Sr2CaAu2 [P4/mbm] by r²SCAN → a-axis lattice constant 8.208 Å, c 4.542 Å
CaCu2Al2 [I4/mmm] by r²SCAN → a-axis lattice constant 4.074 Å, c 10.66 Å
Na2Ti6O13 (sodium hexatitanate) [#2], Ti-site Ta (TaTi) (site 2 of 3), on 1 of 12 sublattice sites by r²SCAN → a-axis lattice constant 3.736 Å, length of lattice vector b 7.802 Å, c 9.267 Å, average distance from the dopant site to its 6 nearest neighbors 2.005 Å, lattice volume change on a per-atom basis 1.286 %
Ag2SnSe3, slab cut parallel to the (010) plane, ≈13-Å-thick layer, film plane {110} in the underlying cubic frame by PBEsol → a-axis lattice constant 4.267 Å, length of lattice vector b 6.019 Å, ⟨dNN⟩ 2.533 Å, thickness d from the bottommost to the topmost atom 10.72 Å
Ca2Ir2GaAl [C2/c] by r²SCAN → a-axis lattice constant 8.342 Å, length of lattice vector b 13.94 Å, c 5.904 Å, mass density 7.662 g/cm^3, ⟨dNN⟩ 2.704 Å, ∠(a, c) of the conventional cell 134.9 deg
CaAu6Ge2 [P4/mmm], Ga substituting for Au (12-fold site), 1 in 24 by r²SCAN → a-axis lattice constant 4.450 Å, c 8.708 Å, average distance from the dopant site to its 12 nearest neighbors 2.949 Å, lattice volume change on a per-atom basis -0.182 %
CoAsS [P213] by r²SCAN → a-axis lattice constant 5.557 Å; vs expt.: a = 5.6 Å (cobaltite, NiSbS type, 298 K, X-ray diffraction)
Ag5In [#155] by r²SCAN → a-axis lattice constant 5.092 Å, c 14.42 Å, mass density 10.07 g/cm^3, ⟨dNN⟩ 2.936 Å, average nearest-neighbor distance around Ag (CN = 12) 2.941 Å
Sr5Bi2O2 [#123], Sr-site Ca (CaSr) (14-fold site), on 1 of 20 sublattice sites by r²SCAN → a-axis lattice constant 5.083 Å, c 10.01 Å, average distance from the dopant site to its 2 nearest neighbors 2.269 Å, lattice volume change on a per-atom basis -0.758 %
Sc4AuZnGa2 [R-3m], Cd substituting for Zn, 1 in 4 by r²SCAN → a-axis lattice constant 4.760 Å, c 23.34 Å, average distance from the dopant site to its 8 nearest neighbors 2.981 Å, lattice volume change on a per-atom basis 1.117 %
chalcopyrite cadmium germanium arsenide [#122], Ge-site Fe (FeGe), on 1 of 8 sublattice sites by r²SCAN → a-axis lattice constant 5.955 Å, c 11.36 Å, average distance from the dopant site to its 4 nearest neighbors 2.385 Å, lattice volume change on a per-atom basis -0.505 %
Lu4Hf3O12 [P-1], S substituting for O (site 6 of 6), 1 in 24 by HSE06 → a-axis lattice constant 6.271 Å, length of lattice vector b 6.265 Å, c 6.630 Å, average distance from the dopant site to its 4 nearest neighbors 2.511 Å, lattice volume change on a per-atom basis 2.699 %
Na2MgH4Se2O10 [P-1] by r²SCAN → a-axis lattice constant 5.531 Å, length of lattice vector b 5.920 Å, c 7.191 Å
CsNa2As [#59] by r²SCAN → a-axis lattice constant 5.093 Å, length of lattice vector b 7.127 Å, c 7.489 Å
Pt3In2 [#194], In-site Ag (AgIn) (site 2 of 3), on 1 of 16 sublattice sites by r²SCAN → a-axis lattice constant 5.600 Å, c 13.87 Å, average distance from the dopant site to its 6 nearest neighbors 2.776 Å, lattice volume change on a per-atom basis -0.141 %
YRhPt [#12], Rh-site Ag (AgRh), on 1 of 12 sublattice sites by r²SCAN → a-axis lattice constant 9.271 Å, length of lattice vector b 5.378 Å, c 5.343 Å, average distance from the dopant site to its 6 nearest neighbors 2.709 Å, lattice volume change on a per-atom basis 0.705 %
Y3CTe [#63], Y-site Hf (HfY) (14-fold site), on 1 of 18 sublattice sites by PBEsol → a-axis lattice constant 3.804 Å, length of lattice vector b 12.31 Å, c 9.517 Å, average distance from the dopant site to its 2 nearest neighbors 2.299 Å, lattice volume change on a per-atom basis -1.303 %
SrMg5Y4 [P4/mmm], Lu substituting for Y (next to 8 Mg and 6 Y), 1 in 16 by r²SCAN → a-axis lattice constant 3.864 Å, c 19.59 Å, average distance from the dopant site to its 14 nearest neighbors 3.507 Å, lattice volume change on a per-atom basis -0.396 %
Zr5CuSb3 [#193], Cu-site Au (AuCu), on 1 of 4 sublattice sites by r²SCAN → a-axis lattice constant 8.641 Å, c 5.837 Å, average distance from the dopant site to its 8 nearest neighbors 2.814 Å, lattice volume change on a per-atom basis 0.940 %
MgGeSn2O6 [#146] by r²SCAN → a-axis lattice constant 5.393 Å, c 14.60 Å
pyrite platinum pernitride, Pt-site Sc (ScPt), on 1 of 8 sublattice sites by r²SCAN → a-axis lattice constant 4.874 Å, average distance from the dopant site to its 6 nearest neighbors 2.181 Å, lattice volume change on a per-atom basis 2.839 %
Hg2ZnTe3 [#156] by r²SCAN → a-axis lattice constant 4.536 Å, c 11.15 Å
CdI2-type zirconium ditelluride, Zr-site Pd (PdZr), on 1 of 9 sublattice sites by r²SCAN+rVV10 → a-axis lattice constant 3.966 Å, c 6.741 Å, average distance from the dopant site to its 6 nearest neighbors 2.774 Å, lattice volume change on a per-atom basis -0.732 %
Cu2Ga2STe3 [#5], Cu-site Zn (ZnCu), on 1 of 8 sublattice sites by r²SCAN → a-axis lattice constant 13.07 Å, length of lattice vector b 5.898 Å, c 5.891 Å, mean shortest interatomic distance from the doping site 2.368 Å, lattice volume change on a per-atom basis 1.802 %
CaPtAs [#187] by r²SCAN → a-axis lattice constant 4.226 Å, c 4.148 Å, mass density 8.026 g/cm^3, ⟨dNN⟩ 2.694 Å, minimum distance between any two atoms 2.440 Å
ScMnNi4 [#216], Ni-site Cu (CuNi), on 1 of 16 sublattice sites by r²SCAN → a-axis lattice constant 6.739 Å, average distance from the dopant site to its 6 nearest neighbors 2.392 Å, lattice volume change on a per-atom basis 0.426 %
Rb4Ag2As2SeS7 [#1], intermediate pair configuration by HSE06 → a-axis lattice constant 7.847 Å, length of lattice vector b 11.31 Å, c 11.64 Å, shortest Se–Se distance 4.087 Å
PbCd3S4 [#8] by HSE06 → a-axis lattice constant 15.10 Å, length of lattice vector b 4.258 Å, c 6.970 Å, mass density 5.273 g/cm^3, ⟨dNN⟩ 2.564 Å, ∠(a, c) of the conventional cell 109.0 deg
Sc3RhGaAl2Ge2 [Amm2] by r²SCAN → a-axis lattice constant 4.060 Å, length of lattice vector b 11.48 Å, c 6.670 Å, mass density 5.411 g/cm^3, ⟨dNN⟩ 2.635 Å, average nearest-neighbor distance around Ge (CN = 9) 2.766 Å
La4Pd2Sn5 [#12] by r²SCAN → a-axis lattice constant 14.73 Å, length of lattice vector b 4.699 Å, c 11.29 Å
La6In2NF [#225], In-site Pb (PbIn), on 1 of 8 sublattice sites by r²SCAN → a-axis lattice constant 10.26 Å, average distance from the dopant site to its 12 nearest neighbors 3.633 Å, lattice volume change on a per-atom basis -0.098 %
CaSn2O3 [#62] by r²SCAN+D3(BJ) → a-axis lattice constant 5.724 Å, length of lattice vector b 13.96 Å, c 5.391 Å